Relaxed structures from a DFT study of the gas-phase addition MoOCl3 + HI → Mo(OH)Cl3I

They can include metastable forms and fragments. Learned potentials proposed many of the starting structures.

A free molecule (3 Cl, 1 H, 1 I, 1 Mo and 1 O atoms, doublet), relaxed in ωB97X-D3(BJ):
7
pbc="F F F"
Mo 0.291 0.079 -0.056
Cl 1.428 -1.132 -1.605
Cl 1.355 1.956 -0.547
Cl -1.043 1.178 1.495
I 1.333 -1.276 1.84
O -1.272 -0.559 -0.771
H -2.092 -0.246 -0.357
